Simulation summary

TlRhSn2S6 in C2/m
functional: r²SCAN+rVV10
calculated E_gap: 1.3 eV

CsRbO in C2/m
functional: r²SCAN+rVV10
ρ_calc: 4.36 g/cm^3
ΔE vs. competing phases: 29 meV atom⁻¹

NiAs-type palladium monoantimonide(10-11)
functional: r²SCAN
work function φ: 4.6 eV

Zr6NiSn2 in P-62m
functional: r²SCAN
magnetization M: 0.0 μB/atom

K2GdF5 in I4mm
functional: r²SCAN+rVV10
ρ_calc: 2.45 g/cm^3
ΔE vs. competing phases: 288 meV atom⁻¹
E_coh: 4.79 eV per atom

MgPtAu4 in P-6
functional: r²SCAN
bulk modulus B_0: 149 GPa

MgSb2O4 in I4/mmm
functional: r²SCAN+rVV10
calculated E_gap: 1.4 eV

LuCu2ScS4 in P2/m
functional: HSEsol
calculated direct gap E_g^dir: 2.42 eV
ρ_calc: 5.28 g/cm^3
ΔE vs. competing phases: -2 meV atom⁻¹

Na4SnO3 in Cc
functional: GGA-PBE
ρ_calc: 3.05 g/cm^3
ΔE vs. competing phases: 50 meV atom⁻¹
E_coh: 3.45 eV per atom

BaCu2S2 in C2/m
functional: r²SCAN
calculated E_gap: 0.8 eV
observed: BaCu2S2 (α, Pnma): band gap = 2.3 eV

KNaBe2N2 in Aea2
functional: r²SCAN
magnetization M: 0.0 μB/atom

GdMnGe in Pnma
functional: r²SCAN
ρ_calc: 7.70 g/cm^3
ΔE vs. competing phases: 6 meV atom⁻¹
E_coh: 4.37 eV per atom
density of states at the Fermi level: 0.43 per eV per atom

Cs4Mn3V4O15 in R3
functional: r²SCAN+U
ρ_calc: 3.82 g/cm^3
ΔE vs. competing phases: 28 meV atom⁻¹

Zr2TiS6 in P-31m
functional: HSE
calculated direct gap E_g^dir: 1.89 eV

Sr2NbHO3 in Immm
functional: r²SCAN
magnetization M: 0.0 μB/atom

SrHf2Se4 in Cmcm
functional: r²SCAN+rVV10
magnetization M: 0.0 μB/atom

MnFe2B in Pnma
functional: r²SCAN
ρ_calc: 7.14 g/cm^3
ΔE vs. competing phases: 51 meV atom⁻¹
E_coh: 4.87 eV per atom
density of states at the Fermi level: 0.34 per eV per atom

Sc3Ni in P6322
functional: GGA-PBE
V/N: 23 Å³/atom

LiGaGe-type lithium zinc antimonide
functional: GGA-PBE
enthalpy of formation: -0.4 eV per atom

KMgAlF6 in F-43m
functional: r²SCAN
ρ_calc: 3.05 g/cm^3
ΔE vs. competing phases: 16 meV atom⁻¹
E_coh: 4.97 eV per atom

Na3PSe4 in P-43m
functional: HSEsol
enthalpy of formation: -0.8 eV per atom

LiScTi2O6 in Pmc21
functional: r²SCAN
ρ_calc: 3.99 g/cm^3
E_coh: 6.53 eV per atom

PdCl2 in Cm
functional: HSE
calculated E_gap: 1.2 eV

MoBr2Cl4 in C2/m
functional: HSEsol
calculated E_gap: 1.4 eV